Calculated properties

r2SCAN ΔSCF on HSE06 geometries run on pseudomorphic Al0.25Ga0.75N on GaN(0001), Ga atom (bonded to 1 H at 1.82 Å and 4 N at 1.97 to 2.03 Å; bonded to the added H; 1.6 Å into the GaN from the interface at the N face (000-1) of GaN) at interstitial H (charge -1; 2.3 Å into the GaN from the interface at the N face (000-1) of GaN) in a stack (remark: atoms' shifts narrowly missed their lab check; one small model of the interface; the alloy is an ordered stand-in) finished: Ga 2p binding energy shift with respect to the same atom without the defect = -0.71 eV
HISS run on diamond cubic silicon, substitutional Cd impurity, net spin 2 μB at charge 0 and 1 μB at charge -1 (remark: the spin is unsure; such values missed their lab check) finished: Franck–Condon shift d_FC in charge state 0, from the geometry of charge state -1 = 0.14 eV, Huang–Rhys factor in charge state 0, starting from the geometry of charge state -1 = 7.5, effective phonon energy at charge 0, 0/-1 configuration coordinate = 19 meV, Franck–Condon shift d_FC in charge state -1, from the geometry of charge state 0 = 0.17 eV, Huang–Rhys factor in charge state -1, starting from the geometry of charge state 0 = 7.4, effective phonon energy at charge -1, 0/-1 configuration coordinate = 23 meV
LC-ωPBE-D3(BJ)/SMD//B3LYP-D4 run on acid hydrolysis of the In–O bond in the In2O3 cluster model In(OH)2(H2O)-OIn(OH)2(H2O) by aqueous H3O⁺, 3 further explicit waters, etchant at 1 mol/L, hydrolysis (remark: this method missed its lab check; the metal has fewer neighbors than in many solids, so may react far more easily than its film; the metal may hold too few waters; ωB97M-V's barriers on metals are below measured ones; forms with a further bridge, which can be much lower, were left out) finished: Δ‡G at 25 °C (greatest increase from the reactants or any preceding local minimum) = 44.5 kJ/mol, log10 of the per-bond transition state theory rate in s⁻¹ at 25 °C in 1 M etchant = 5.0
PBE0-D3(BJ)/SMD//B3LYP-D4 with 12 explicit outer waters run on the aqueous equilibrium [Ga(H2O)6]³⁺ + C5H8NO2⁻ ⇌ [Ga(C5H8NO2)(H2O)4]²⁺ + 2 H2O, ligand, in any protonation state: L-prolinate (remark: the same calculation in ωB97M-V/SMD missed its lab check; the method's mean absolute error on like measurements is 3.3 log units) finished: log K for binding at 25 °C = 12.3
HSE06 on r2SCAN geometries run on amorphous Ga2O3, Ga atom (with a share of the trapped electrons; neighbours O at 1.90, 1.96 and 1.97 Å; nearest metal Ga at 2.73 Å; 1.25 Å from the defect) at an O vacancy (charge 0; the missing O was bonded to 4 Ga; nearest metals Ga at 1.2 Å, Ga at 1.7 Å, Ga at 2.2 Å, Ga at 2.5 Å and Ga at 3.5 Å) (remark: such values missed their lab check; a learned potential made the glass) finished: C_Q(⁷¹Ga) = -17.7 MHz, electric-field-gradient (EFG) asymmetry η = 0.70
ωB97M-V//ωB97X-D3(BJ) run on the reactant complex of the gas-phase ligand exchange Ti(N(CH3)2)3Cp + Al(CH3)3 → Ti(N(CH3)2)2(CH3)Cp + Al(N(CH3)2)(CH3)2, singlet (remark: not checked against measurements) finished: 298 K enthalpy referenced to the isolated reactants = -93.7 kJ/mol
HSE06 ΔSCF on r2SCAN+rVV10 geometries run on amorphous SiO2 with 4.1 OH per nm², C atom (in a molecule with no bond to the surface; bonded to 3 H and N) of intact adsorbed MeNH2, coverage 0.69 per nm² (remark: its lab check passed, but had no case like this; one small patch, and a learned potential made the glass; the surface is metastable, as it has a lower form) finished: binding energy E_b of the carbon 1s level with respect to the vacuum level of the surface without adsorbates (calibrated to one measured line) = 291.76 eV
binary-encounter-Bethe (BEB) theory on Hartree-Fock orbitals with an ωB97M-V threshold run on gaseous Mg(NH2)(NEt2), name: amido(diethylamido)magnesium (remark: this method missed its lab check) finished: peak electron-impact total ionization cross section (TICS) = 18.7 Å²
LAK on r2SCAN geometries run on amorphous indium gallium zinc oxide with an atomic ratio of In:Ga:Zn = 1:4:1, Ga atom (bonded to 4 O; 2.89 Å from the defect) at an O vacancy with one H 2.6 Å away (charge -1; as H on metal; the missing O was bonded to 1 In and 2 Ga; the metals nearest to the vacant site are Ga at 1.4 Å, In at 1.9 Å, Ga at 2.1 Å, Zn at 3.1 Å and Ga at 3.4 Å) (remark: such values missed their lab check; a learned potential made the glass; metals trap two of the electrons, and in HSE06 such forms are almost never as stable as charge +1) finished: C_Q(⁷¹Ga) = 15.5 MHz
harmonic transition-state theory on r2SCAN+rVV10//rev-vdW-DF2 run on dissociation of adsorbed SiCH2CHCH2 into adsorbed CH2CHCH2 and Si on Co/Si-terminated CoSi2(110) (remark: the same calculation in rev-vdW-DF2 missed its lab check on barriers) finished: log10(k_1/s⁻¹), forward step, T = 200 °C = 1.9, log10(k_1/s⁻¹), forward step, T = 300 °C = 3.8, log10(k_1/s⁻¹), forward step, T = 400 °C = 5.1, log10 k_b (s⁻¹ per site, unit coverages) at 300 °C = 5.2
HSE06 ΔSCF on r2SCAN+rVV10 geometries run on a-InGaZnO4 (6.9 OH/nm²), N atom (in C4H13HfN2O; bonded to 2 C and Hf) of the adsorbed product of the step O-Hf(NMe2)3* + H2O → O-Hf(NMe2)2(OH)* + HNMe2 (earlier: Hf(NMe2)4 binds at O-H and loses NMe2 as HNMe2), coverage 0.86 per nm² (remark: its lab check passed, but had no case like this; one small patch, and a learned potential made the glass; the surface is metastable, as it has a lower form; the product may have lower forms) finished: binding energy E_b of the nitrogen 1s level with respect to the vacuum level of the surface without adsorbates (calibrated to one measured line) = 402.62 eV
r2SCAN+rVV10 run on ferroelectric orthorhombic (Pca2_1) Hf0.5Zr0.5O2(111) sandwiched between short-circuited Rh(111) electrodes, 6 cation planes thick, ordered alloy, fcc Rh strained to fit the film, abrupt single-domain model, polarization counted from cubic fluorite, with 1/2 H added for each outermost cation at its top interface, polarized away from the top interface, at the interface that the polarization points toward (remark: not checked against measurements) finished: 2D density of O(film)···Rh(electrode) close contacts = 6.6 per nm², length of the shortest contact between oxygen in the film and rhodium in the electrode = 2.01 Å, average O(film)–Rh(electrode) contact distance = 2.06 Å, 2D density of Zr(film)···Rh(electrode) close contacts = 17.7 per nm², length of the shortest contact between zirconium in the film and rhodium in the electrode = 2.87 Å, average Zr(film)–Rh(electrode) contact distance = 3.36 Å
binary-encounter-Bethe (BEB) theory on G0W0 levels//ωB97X-D3(BJ) run on gaseous MoI2, name: molybdenum diiodide (remark: not checked against measurements) finished: electron-impact ionisation rate coefficient for Maxwellian electrons at kT = 2 eV = 1.2e-15 m³/s, electron-impact ionisation rate coefficient for Maxwellian electrons at kT = 3 eV = 7.7e-15 m³/s, electron-impact ionisation rate coefficient for Maxwellian electrons at kT = 5 eV = 4e-14 m³/s, electron-impact ionisation rate coefficient for Maxwellian electrons at kT = 10 eV = 1.6e-13 m³/s
PBEsol + Landauer transport run on Co at the symmetric Σ9 (221)[1-10] tilt GB in Ir (fcc), substituting for Ir, 2.25 solute atoms per nm² (remark: the same calculation in r2SCAN missed its lab check on pure metals' clean boundaries; the functionals differ widely on the added resistance; what a magnetic solute adds depends strongly on the functional; may not be converged) finished: spin-up resistance-area product = 1.46 fΩ m², specific resistance of the spin-down channel = 1.29 fΩ m²
ωB97M-V//r2SCAN+rVV10 run on fluorinated α-Al2O3(0001), with 15.3 F per nm², ligand transfer F* + GaCl3 → Cl* + GaFCl2, which hands Cl to a top Al atom (originally bonded to 3 O and 3 F), 1.37 nm² cell (remark: not checked against measurements; a surface atom is also pulled from its site; the product has a lower form) finished: ΔE (separated reactants → separated products) = 3.11 eV, energy change on desorption of the gaseous product = 1.59 eV
HSE run on wurtzite aluminum nitride, Ge substitutional on Al adjacent to an O substitutional on N, charge +1, spin 1/2, about Cs symmetry, nucleus: O with 3 Al at 1.83 to 1.84 Å, part of the defect, 2.48 Å from the atom with the most spin (remark: this charge is never the stable one) finished: ¹⁷O isotropic hyperfine coupling constant = -153 MHz, ¹⁷O anisotropic HFCC A_aniso (A∥ = A_iso + 2A_aniso) = -23.2 MHz, ¹⁷O nuclear quadrupole coupling e²Qq/h = 2.52 MHz, EFG asymmetry (V_xx − V_yy)/V_zz = 0.04, net spin within the atom's Voronoi cell = 0.165 electrons, spin-up minus spin-down s occupation in the atom's PAW sphere = 0.017 electrons
harmonic transition-state theory on optB88-vdW//rev-vdW-DF2 run on elementary step AlH2(acac)(ads) → AlH(acac)(ads) + H(ads) on Mo(110), acac: acetylacetonate (remark: the same calculation in rev-vdW-DF2 missed its lab check on barriers) finished: log10(k_1/s⁻¹), forward step, T = 200 °C = 12.7, log10(k_1/s⁻¹), forward step, T = 300 °C = 12.8, log10(k_1/s⁻¹), forward step, T = 400 °C = 12.9, log10 k_b (s⁻¹ per site, unit coverages) at 300 °C = 10.9, log10 of the probability of reaction per surface impingement from the gas at 300 °C = 0.0
r²SCAN run on amorphous In-Zn oxide (In:Zn = 1:5), O atom (bonded to 4 Zn at 1.88 to 2.03 Å), defect-free, quenched sample 3 (remark: such values missed their lab check; a learned potential made the glass; the sign means little, as η is near 1) finished: C_Q (e²qQ/h) of ¹⁷O = -1.81 MHz, electric-field-gradient (EFG) asymmetry η = 0.98
r2SCAN molecular dynamics run on (110)-oriented copper with 1.4 × 10¹⁴ sulfur atoms/cm² added to its bare surface, recoil ejection of S from the surface, kick along the outward normal to the S atom, which has 5 S-Cu bonds to the surface and is outermost, 0.72 nm² cell at 0 K, one trajectory after a recoil of 5.627 eV finished: kinetic energy of S along the surface normal at t = 9.2 fs = 4.93 eV, kinetic energy of S along the surface normal at t = 19.82 fs = 3.42 eV, kinetic energy of S along the surface normal at t = 33.22 fs = 1.87 eV, kinetic energy of S along the surface normal at t = 48.09 fs = 1.12 eV, kinetic energy of S along the surface normal at t = 71.66 fs = 0.58 eV, kinetic energy of S along the surface normal at t = 101.38 fs = 0.32 eV
TASK on r2SCAN geometries run on Te-doped InGaZnO4 (R3m, 11.1% of In sites substituted, 1.4×10²¹ cm⁻³), crystal with Ga and Zn in separate layers, periodic array of neutral dopants, at the undoped r2SCAN lattice, site symmetry m, no spin-orbit coupling (remark: not checked against measurements; another form is close in energy, and other methods may prefer it) finished: Ω_cell × rms electron–dopant matrix element M_kk′ for k and k′ 0.73 Å⁻¹ apart at 1.51 eV from the band edge = 100 eV Å³
HSE run on hexagonal lanthana, Cr substitutional on La, net spin 0 μB at charge +3 and 1 μB at charge +2 (remark: such values missed their lab check) finished: Franck–Condon shift d_FC in charge state +3, from the geometry of charge state +2 = 1.15 eV, Huang–Rhys factor in charge state +3, starting from the geometry of charge state +2 = 36, effective phonon energy at charge +3, +3/+2 configuration coordinate = 27 meV, Franck–Condon shift d_FC in charge state +2, from the geometry of charge state +3 = 1.18 eV, Huang–Rhys factor in charge state +2, starting from the geometry of charge state +3 = 36, effective phonon energy at charge +2, +3/+2 configuration coordinate = 28 meV
r2SCAN + T-matrix and Boltzmann transport run on beta-Si3N4 in P63/m, Zn on Si's site, neutral, 2 unpaired electrons, 1e20 defects/cm³, 300 K, relaxation-time approximation (remark: this method missed its lab check; leaves out scattering by the defect's spin or reorientation; may not be converged in the phonon mesh; this method makes the pure crystal's conductivity far too high; the force constants are rough; sensitive to a small gap between the defect's levels) finished: ν at 50% cumulative κ_L = 2.6 THz, phonon MFP Λ at κ_cum/κ_L = 50% = 520 nm
harmonic transition-state theory on rev-vdW-DF2 run on AlBrCl3* → AlBrCl2* + Cl* on the Al-terminated D0₂₃ ZrAl3(110) surface (remark: this method missed its lab check on barriers; only an estimate, as no saddle converged; a reactant or product has no intact minimum) finished: log10 k_b (s⁻¹ per site, unit coverages) at 300 °C = 8.6
r2SCAN+rVV10 run on an α-In2Se3-type monolayer of Ga2S2Se (S-Ga-S-Ga-Se from the bottom), the polar form is the one with its fourfold metal below, in a form with the polarity reversed, on its own relaxed lattice (remark: not checked against measurements) finished: ΔE_tot w.r.t. the polar polymorph = 29.45 meV per 5-atom cell
PBEsol on r2SCAN geometries run on TiSi in Pnma, Hf migration by the vacancy mechanism, on Ti's site, paired with a vacancy of Ti, axes b < c < a (remark: not checked against measurements) finished: impurity–vacancy binding energy (positive if attractive) = 0.04 eV
HISS run on a-La2O3/a-SiO2 interface with a nearby oxygen vacancy, 3.1 Å into the amorphous La2O3 from interface 1 (remark: one site in one model; one charge is only metastable; the glass itself may hold the carrier; the same calculation in HSE06 missed its lab check) finished: (-1/-2) charge transition level above the a-La2O3 VBM = 5.40 eV
HSE06-D3(BJ)//r2SCAN+rVV10 run on otherwise Cl-covered Ge(001)-2×1, reaction SiHCl3(g) → SiCl3* + H* (dissociative adsorption) at the two atoms of one dimer (bare Ge and bare Ge), 2.56 nm² cell (remark: not checked against measurements) finished: adsorption energy before reaction (negative if bound) = -0.82 eV, energy change on going from the separated reactants to the product = -1.75 eV
HSE06 ΔSCF on r2SCAN+rVV10 geometries run on bare monoclinic HfO2(001), surface O atom (bonded to 4 Hf; 2.9 Å below the adsorbate-free surface's top heavy atom) beside reacted B2H6 (split into BH2 (on Hf and O) and BH4 (on Hf)), coverage 0.95 per nm² (remark: its lab check passed, but had no case like this; the surface is metastable, as it has a lower form; other products may be lower) finished: binding energy E_b of the oxygen 1s level with respect to the vacuum level of the surface without adsorbates (calibrated to one measured line) = 535.90 eV, ΔE_B(O 1s) relative to the substrate line = -0.14 eV
r2SCAN+rVV10//rev-vdW-DF2 run on the reaction Si3H8* → SiH3SiHSiH3* + H* on Si-terminated Mo3Si(110) precovered with 5.9 I per nm², 1.35 nm² cell (remark: the same calculation in rev-vdW-DF2 missed its lab check on clean surfaces' barriers; an adsorbate has partly split; the layer rearranges into a higher form than its reference, and a lower one may exist) finished: reverse E_a relative to isolated adsorbed products = 0.36 eV
rev-vdW-DF2//r2SCAN+rVV10 run on amorphous Si2N2O with 1.7 NH2, 3.4 OH and 3.4 NH per nm², etch step (*N)(*O)2Si(OH) + H2O(g) → (*N)(*O)Si(OH)2 + *OH (H2O breaking the Si-O back bond, with a neighbouring group of the surface as the proton's relay), at the Si that starts bonded to O at 1.62, O at 1.63, O at 1.63 and N at 1.71 Å, whose 1.63 Å bond breaks, 1.18 nm² cell (remark: not checked against measurements; its edge-sharing tetrahedra may be unusually reactive; one patch of a glass that a learned potential made; one site of one small amorphous model; the surface is metastable, as it has a lower form) finished: E_rxn (product minus isolated reactants) = 0.09 eV
PBE0-D3(BJ)//ωB97X-D3(BJ) run on gas-phase dissociative ionization e⁻ + SePh2 → SePh⁺ + Ph + 2 e⁻ (remark: not checked against measurements) finished: E_th (thermochemical, 0 K) = 11.15 eV
optB88-vdW//rev-vdW-DF2 run on reaction Mo((CH3)3CN)2(N(CH3)2)2* → Mo((CH3)3CN)(N(CH3)2)2* + (CH3)3CN* on Si-terminated tetragonal MoSi2(112) precovered with 4.8 H per nm², 1.65 nm² cell (remark: the same calculation in rev-vdW-DF2 missed its lab check on clean surfaces' barriers; the clean surface was searched harder than the layer; the clean surface's value is doubtful) finished: ΔE_a,app (covered − clean), with gas-phase reference states = 0.17 eV